| formula | space group | system | functional | remark | result |
|---|---|---|---|---|---|
| F-decorated O vacancy near the interface of amorphous HfO2 on amorphous Al2O3 | - | 0.9 Å into the amorphous Al2O3 from interface 1 | hybrid DFT (HSE06) | one site in one model; a lower structure may be missing; not checked against measurements | ΔE_pass relative to F2 molecules, EF at mid-gap of a-HfO2 (negative = exothermic) -5.41 eV; passivation reaction energy with HF as source and 1/2 H2 as by-product, EF at mid-gap of amorphous HfO2 (negative if exothermic) -2.51 eV |
| reaction Sc(acac)2* → Sc(CH3C(O)CHC(CH2)O)(acac)* + H* on Sc/Si-terminated ScSi(010) (axes c < a < b) | - | acac: acetylacetonate | r2SCAN+rVV10//rev-vdW-DF2 | the same calculation in rev-vdW-DF2 missed its lab check | reaction barrier measured from the adsorbed reactant 0.87 eV |
| the reaction Al(CH3)* + H* → Al* + CH4* on Al/Cu-terminated η2-CuAl(001) (axes b < c < a) | - | - | RPBE//rev-vdW-DF2 | this method puts whole depositions too far uphill | surface reaction energy ΔE, each adsorbate in its own cell -0.09 eV |
| tetragonal ordered AlSb0.5As0.5 | P-4m2 | bismuth replacing antimony (BiSb), an ordered alloy, with the pure elements as reservoirs | rev-vdW-DF2 with HSE06 band edges | not checked against measurements | formation energy with the Fermi level at midgap 0.61 eV; energetically most favorable charge state, Fermi level halfway between VBM and CBM 0.00 e |
| near-interface H interstitial at coherently strained In0.5Ga0.5As on InP(001) | - | 3.4 Å into the InP from interface 1, bonded to 1 P at charge +1, bonded to 1 In at charge -1 | hybrid DFT (HSE06) | one site in one model; one charge is only metastable; its depth differs with its charge; this method missed its lab check; includes rebonding | configuration coordinate displacement ΔQ for the +1/-1 transition 11.5 amu^½ Å |
| N2O* decomposition to N2* and O* on the (110) face of molybdenum carrying 2.3 acetylacetonate groups per square nanometer | - | 1.75 nm² cell, acac: acetylacetonate | rev-vdW-DF2 | the layer has a lower arrangement that the search missed; the layer rearranges into a higher form than its reference, and a lower one may exist | length of the breaking N-O bond in the transition state 1.66 Å; imaginary frequency of the transition state (magnitude, rigid slab) 340 cm-1; Bader charge on the adsorbate in the transition state (net) -1.70 e; ZPE correction to the forward barrier -0.03 eV |
| amorphous HfO2 with 6.7 F per nm² | - | surface Hf atom (bonded to 3 O and 3 F; 2.7 Å below the adsorbate-free surface's top heavy atom) beside intact adsorbed N2H4, coverage 0.84 per nm² | r2SCAN ΔSCF on r2SCAN+rVV10 geometries | its lab check passed, but had no case like this; one small patch, and a learned potential made the glass; the surface is metastable, as it has a lower form; its calibration, in a metal, may not carry over; a bond of the surface opens; less sure for a transition metal in a compound | EB(Hf 4f7/2) (adsorbate-free surface E_vac = 0, calibrated to one experimental line) 22.76 eV |
| monoclinic ZrO2 | P21/c | Ge on Zr's site next to a vacancy of O, charge +1, spin 1/2, on the O site with 3 Zr at a mean 2.09 Å, about C1 symmetry | DD-PBE0 on HSE06 geometries | this charge is never the stable one | sum of Ge atomic spin populations 0.47 electrons; sum of O atomic spin populations 0.49 electrons; sum of Zr atomic spin populations 0.04 electrons |